Zr3NbO8 in Pmmm | rSCAN (remark: doubtful: it includes the strain energy of another functional's geometry) | formation enthalpy -3.46 eV per atom
HfZrSi2O8 in I-4, +2% uniaxial strain along [001] | DFT (PBEsol) | V/N 9.8 A^3/atom
La2Y3LuO9 in Cm | r2SCAN meta-GGA (remark: doubtful) | hole effective mass m_h* harmonically averaged over directions 6.650 m₀
PbSb2O6-type CaSb2O6 in P-31m, +0.8% biaxial strain in the (10-10) plane | CHGNet 0.3.0 (machine-learned potential) | elastic strain energy 0.707 meV atom⁻¹ | ⟨σ_∥⟩ (tension positive) 1.007 GPa
SnSi4C3Ge2 in P3m1 | GFN1-xTB (tight binding) | V/N 14.9 A^3/atom
Hf2Zr3MoN6 in Cm, -0.75% biaxial strain in the (100) plane | DFT (PBE) | longest Hf bond length in the first coordination shell 2.312 Å | ε_⊥ (normal to the (100) plane) 0.614 %
Ti3Co3GeSi2 in P-62m | MACE-MPA-0 (machine-learned potential) | VRH shear modulus G 76.19 GPa | Young's modulus (Voigt–Reuss–Hill average) 200.6 GPa | C11 265.3 GPa | C12 119.5 GPa | C13 158.1 GPa | C33 234.2 GPa
Li2NbBiO6 in R3, +4.5% biaxial strain in the (0001) plane | DFT (PBE) | effective mass of electrons 0.69 m₀